First-principles data

HSE06 gives orthorhombic BaSrOTe (Pma2, no. 28) (superlattice with a 2 + 2 repeat) an average distance from Sr to the nearest atom of 2.435 Å.